Simulation summary

| Compound | Symmetry | Theory | Frequency of the lowest Γ-point optical mode (negative values denote imaginary frequencies) [cm^-1] |
|---|---|---|---|
| Pd7Sn | Fm-3m | HSE | 66.01 |